First-principles data

* orthorhombic tungsten monophosphide: r²SCAN bulk modulus B 230 GPa
* Pb$_{4}$Pt in P4/nbm, tetragonal: r²SCAN bulk modulus B 53 GPa
* BiAg$_{2}$Y$_{5}$ in I4/mcm, tetragonal: r²SCAN calculated band-gap energy 0.00 eV
* ScNi6B4 in I-42m: r²SCAN E$_{form}$ -0.33 eV atom⁻¹